Simulation summary

R-phase BiFeO3, under 10 GPa pressure by PBEsol+U → m_e* 1.31 m₀
MoW3S8, sheet by LAK → m_e* 0.35 m₀
B-Ta2O5 in C2/c by r2SCAN meta-GGA → m_e* 1.98 m₀
Mg2GeSiN4 in P21 by revTPSS → m_e* 0.30 m₀
Al1 Ga1 In2 O6 in Cm by DFT-LDA → m_e* 0.23 m₀
Hf1 O8 Ti1 Zr2 in Immm by DFT (PBEsol) (remark: doubtful) → m_e* 1.19 m₀
ordered Ge0.2Si0.8C in R3m, using the SnSi4C5 cell parameters by DFT (PBEsol) → m_e* 0.31 m₀
CuAu-ordered Ga2PAs in P-4m2, +1.6% biaxial strain in the (001) plane by PBE+D3 → m_e* 0.05 m₀
Mo1 Se2, isolated sheet by DFT (PBEsol) (remark: doubtful) → m_e* 0.54 m₀
Bi1 O3 Sc1 in R3c by LDA+SOC → m_e* 0.82 m₀
S1 Se1 Sn1, isolated sheet by DFT (PBEsol) → m_e* 0.33 m₀
K3 Na1 O6 Te2 in P-3, under biaxial strain of -3.6% in the (0001) plane by DFT (PBEsol) → m_e* 1.14 m₀
ordered W0.5Mo0.5Te2, isolated sheet by optB88-vdW → m_e* 0.44 m₀
Li1 Na1 Se6 Ta2 in R3 by DFT (PBE) (remark: doubtful) → m_e* 0.40 m₀
K2NaAlF6 in Fm-3m, +0.75% biaxial strain in the (111) plane by PBE+D3 → m_e* 0.54 m₀
Ga4AlAs5 in I-4 by DFT (PBE) → m_e* 0.03 m₀
ordered Sn0.125Si0.875C in P3m1, under biaxial strain of +2.4% in the (0001) plane by DFT (PBEsol) → m_e* 0.37 m₀
ordered Na2S0.5Se0.5 in P4/mmm, under biaxial strain of -1% in the (001) plane by AM05 → m_e* 0.27 m₀
ordered Cd0.25Zn0.75S in P3m1 by DFT (PBE) → m_e* 0.16 m₀
I8 Sn1 Ti1 in P2 by DFT (PBE) (remark: doubtful) → m_e* 1.29 m₀
BaSrZr2O6 in I-42m by DFT-LDA → m_e* 0.69 m₀
La5LuO9 in P3m1 by DFT (PBE) → m_e* 2.06 m₀
ordered MgS0.6Se0.4 in R3m by r2SCAN meta-GGA → m_e* 0.25 m₀
Li2 O6 Te1 Zr1 in R3, under biaxial strain of +0.8% in the (0001) plane by r2SCAN+D3(BJ)-ATM+SOC → m_e* 0.76 m₀
spinel Hf3N4 by DFT (PBE) → m_e* 0.27 m₀
ordered Ga0.5Al0.5P in Pmc2_1 by r2SCAN meta-GGA → m_e* 0.31 m₀
Ga1 In1 O3 in R-3, shear strain of +1.12% between the [1-100] and [11-20] directions by r2SCAN meta-GGA → m_e* 0.20 m₀
Ba2PbHf3O9 in P4/mmm, +0.75% biaxial strain in the (110) plane by DFT (PBE) → m_e* 0.90 m₀
omeiite (OsAs2) in Pnnm, +1.5% biaxial strain in the (010) plane, other dimensions held by DFT (PBEsol) → m_e* 0.30 m₀
Cl1 H2 Y1 in P6/mmm by DFT (PBE) → m_e* 0.66 m₀
Bi4Ti3O12 in C2/m, +0.8% biaxial strain in the (001) plane by DFT-LDA → m_e* 0.44 m₀
ordered Ge2.5Sn0.5N4 in Pm, under biaxial strain of -0.5% in the (100) plane by DFT (PBEsol) → m_e* 0.20 m₀